## Li2MgCoF6 (R3, No. 146)
r2SCAN meta-GGA results
volume per atom: 10 Å³ per atom